1. C$_2$H$_8$AgAsF$_6$N$_2$ in Pnma, #62: r2SCAN+rVV10 shortest N–H distance 1.02 Å, shortest C–H distance 1.09 Å, shortest As–F distance 1.74 Å, shortest Ag–N distance 2.14 Å
2. ZnPSeS$_2$ in C2/m, #12: r2SCAN+rVV10 shortest P–S distance 2.03 Å, shortest P–Se distance 2.19 Å, shortest Zn–S distance 2.55 Å
3. PdHgBi$_2$O$_6$ in R3, #146: r2SCAN shortest Pd–O distance 1.99 Å, shortest Hg–O distance 2.21 Å, shortest Bi–O distance 2.30 Å
4. La$_8$P$_3$Se$_4$S in R$\bar{3}$m, #166: r2SCAN+rVV10 shortest La–P distance 2.95 Å, shortest La–S distance 2.97 Å, shortest La–Se distance 3.07 Å
5. Sn$_2$CoLa$_8$ in C2/m, #12: r2SCAN shortest La–Co distance 2.49 Å, smallest lanthanum–lanthanum separation d$_{min}$ 2.95 Å, shortest La–Sn distance 3.39 Å
6. Mo$_6$V$_5$Ta in Immm, #71: r2SCAN shortest V–Mo distance 2.62 Å, shortest Ta–Mo distance 2.70 Å
7. MnCo2NiN in P4/mmm: r2SCAN shortest Co–N distance 1.85 Å, shortest Mn–N distance 1.95 Å, shortest Mn–Ni distance 2.61 Å
8. Tl2InPu3O12 in C2: r2SCAN shortest Pu–O distance 1.88 Å, shortest In–O distance 2.11 Å, shortest Tl–O distance 2.70 Å
9. ZnCo$_3$La$_6$ in P2$_1$/m, #11: r2SCAN smallest cobalt–cobalt separation d$_{min}$ 2.23 Å, shortest La–Co distance 2.48 Å, shortest Co–Zn distance 2.86 Å
10. VSnTlCl$_6$ in P312, #149: r2SCAN+U+rVV10 shortest V–Cl distance 2.40 Å, shortest Sn–Cl distance 2.80 Å, shortest Tl–Cl distance 3.14 Å
11. C$_{12}$H$_{33}$F$_{12}$N$_6$NaO$_{12}$Si$_2$ in P$\bar{1}$, #2: r2SCAN+rVV10 shortest N–H distance 1.02 Å, shortest O–H distance 1.07 Å, shortest C–H distance 1.08 Å, shortest C–O distance 1.22 Å, shortest Si–F distance 1.68 Å, shortest Na–F distance 2.18 Å
12. Mn2CuAu9 in P4/mmm: r2SCAN smallest gold–gold separation d$_{min}$ 2.84 Å, shortest Cu–Au distance 2.84 Å, shortest Mn–Au distance 2.87 Å